First-principles data

| compound | space group | case | method | remark | result | expt. |
|---|---|---|---|---|---|---|
| Co2CuPtAl4 intermetallic | No. 1 | - | r2SCAN meta-GGA | - | density of electronic states g(E) within roughly 0.2 eV on either side of the Fermi level 0.649 states/eV per atom | - |
| cubic Laves phase ScNi2 | - | +1% equibiaxial strain in (001) | WC | - | density of electronic states g(E) within roughly 0.2 eV on either side of the Fermi level 0.725 states/eV per atom | - |
| umangite (Cu3Se2) | - | -1% equibiaxial strain in (001) | r²SCAN+D3(BJ)-ATM | - | density of electronic states g(E) within roughly 0.2 eV on either side of the Fermi level 0.831 states/eV per atom | - |
| CaCu2Bi2 intermetallic | No. 164 | - | DFT (PBEsol) | - | density of electronic states g(E) within roughly 0.2 eV on either side of the Fermi level 0.365 states/eV per atom | - |
| tantalum tungsten molybdenum nitride TaWMoN3 | No. 156 | -1% equibiaxial strain in (0001) | DFT (PBE) | - | density of electronic states g(E) within roughly 0.2 eV on either side of the Fermi level 0.497 states/eV per atom; E_strained − E_unstrained 4.208 meV/atom; average in-plane stress (tensile positive) -6.484 GPa | - |
| Al2NAs | R3m | - | revPBE+D3(BJ) | - | density of electronic states g(E) within roughly 0.2 eV on either side of the Fermi level 0.177 states/eV per atom; average electron speed at the Fermi level 4.958 10⁵ m/s | - |
| tantalum niobium tungsten carbide TaNb2WC4 | No. 25 | +4.5% equibiaxial strain in (001) | r2SCAN meta-GGA | - | density of electronic states g(E) within roughly 0.2 eV on either side of the Fermi level 0.653 states/eV per atom | - |
| Ta4OsFe2Ir intermetallic | No. 166 | -2.4% [0001] uniaxial strain | PW91 | - | density of electronic states g(E) within roughly 0.2 eV on either side of the Fermi level 0.805 states/eV per atom; near-E_F spin polarization 25.38 %; highest spin magnetic moment among all atomic sites 1.825 μB | - |
| Ni3Fe intermetallic | No. 12 | - | DFT-LDA | - | density of electronic states g(E) within roughly 0.2 eV on either side of the Fermi level 1.255 states/eV per atom; average electron speed at the Fermi level 2.448 10⁵ m/s; near-E_F spin polarization -72.19 %; highest spin magnetic moment among all atomic sites 2.595 μB | Ni3Fe (Cu3Au type, Pm-3m): ordered moment = 2.99 μB (for Fe, ordered state) |
| titanium chromium carbide TiCrC | No. 156 | at the lattice parameters of TiWC | DFT (PBE) | - | density of electronic states g(E) within roughly 0.2 eV on either side of the Fermi level 0.902 states/eV per atom; average electron speed at the Fermi level 1.809 10⁵ m/s; near-E_F spin polarization -43.20 %; highest spin magnetic moment among all atomic sites 0.951 μB; orientationally averaged unscreened plasma frequency 3.029 eV; bare in-plane plasma frequency ω_p,ab 3.205 eV | - |
| manganese telluride MnTe | No. 194 | -1.5% equibiaxial strain in (0001) | DFT (PBEsol) | doubtful | density of electronic states g(E) within roughly 0.2 eV on either side of the Fermi level 0.407 states/eV per atom | - |
| titanium zirconium sulfide TiZrS4 | No. 187 | at the lattice parameters of TiMoS4 | PBE+rVV10L | doubtful | density of electronic states g(E) within roughly 0.2 eV on either side of the Fermi level 0.190 states/eV per atom | - |